{"formula": "calcium yttrium hydride CaYH4", "sg": "P4/mmm, tetragonal", "case": "(101) face", "xc": "DFT (r2SCAN)", "specific surface energy [J/m^2]": 0.60}